First-principles data

1. tetragonal Ta₂CN in #141: r2SCAN meta-GGA K_0 329 GPa
2. TaIr in P4/mmm: r²SCAN+rVV10 density 19.74 g/cm3, cohesive energy (E_coh) 8.62 eV/atom, total density of states (TDOS) at E_F 0.671 per eV per atom
3. triclinic ordered InTe₀.₅S₂.₅ in #1: r²SCAN+rVV10 density 3.89 g/cm3, ΔE vs. competing phases 114 meV per atom, cohesive energy (E_coh) 3.27 eV/atom
4. monoclinic BiAlRuTe₅ in #12: r²SCAN+rVV10 ΔH_f -0.3 eV/atom
5. triclinic Ca₂La₂O₅ in #2: r2SCAN meta-GGA density 5.15 g/cm3, ΔE vs. competing phases 53 meV per atom, cohesive energy (E_coh) 6.34 eV/atom
6. Sr2RuH6 in Fm-3m: r2SCAN meta-GGA ΔE for H₂ release 2.10 eV per molecule, weight fraction released as H₂ in the first step 2.14 %
7. tetragonal VO(PO₄) in #85: r²SCAN+rVV10 calculated energy gap 1.8 eV
8. triclinic Sr₃AuPO₂ in #2, no spin: r2SCAN meta-GGA density 6.07 g/cm3, cohesive energy (E_coh) 4.54 eV/atom
9. orthorhombic KH₂PO₄ in #43: GW (G0W0@r²SCAN) calculated energy gap 9.3 eV [measured: KH2PO4 (I-42d): band gap = 7.0 eV (298 K)]
10. monoclinic Sr₃CoNbN₄ in #14: r2SCAN meta-GGA cell volume per atom 18 A^3/atom
11. monoclinic Cu₂RuS₃ in #7: r²SCAN+rVV10 density 6.15 g/cm3, ΔE vs. competing phases 79 meV per atom, cohesive energy (E_coh) 4.43 eV/atom
12. tetragonal Mn₄NiCu₄ in #139: r2SCAN meta-GGA density 7.76 g/cm3, cohesive energy (E_coh) 3.72 eV/atom, total density of states (TDOS) at E_F 0.472 per eV per atom